Calculated properties

[ωB97M-V//r²SCAN+rVV10 with a CCSD(T) cluster correction] α-cristobalite SiO2(101) with 4.9 ≡Si-OH per nm² (one OH per surface Si bearing it), etch step (*O)3Si(OH) + HCl(g) + H2O(g) → (*O)3SiCl + H2O(g) + H2O(g) (HCl replacing OH, with H2O as the proton's relay), 1.63 nm² cell (remark: not checked against measurements; a proton is already shared or passed in the adsorbed state): co-adsorption energy of both molecules before reaction (negative if bound) = -0.95 eV